We ran LAK on Ta4WTi2C7 in Cm, no. 8 (remark: doubtful: the average over energy may be far from the value at the Fermi level itself, and can even change the other way) and found that its electronic DOS in a window of about ±0.4 eV centered on the Fermi energy is 0.287 states/eV per atom.